DFT results

1. TiNb5 (Cmmm, No. 65): PET-MAD-S 1.6 (machine-learned potential) (remark: without LO-TO splitting) highest Γ-point phonon frequency 218 cm⁻¹
2. CsSbF4(100) surface (C2, No. 5), slab thickness = 11.3 Å: HSE06 calculated direct band gap 5.745 eV